GeBiSbTe₄ (space group R3m, No. 160); rev-vdW-DF2; volume 31.9 Å³ per atom
marcasite iron ditelluride (010) surface (space group Pnnm, No. 58), 18.5 Å film; GGA-PBEsol (remark: doubtful); surface energy 1.09 J/m²
Fe₂SeTe (space group Pmmn, No. 59); vdW-DF-cx; net moment 0.90 μB per atom
WMoS₃Se, Sc-for-Mo substitution (ScMo) in a sheet, 16.7% Sc; GGA-PBEsol (remark: doubtful); work function 5.73 eV